DFT results

[PBEsol] NbWO4 [Cmmm]: electronic DOS in a window of about ±0.2 eV centered on the Fermi energy = 0.473 states/eV per atom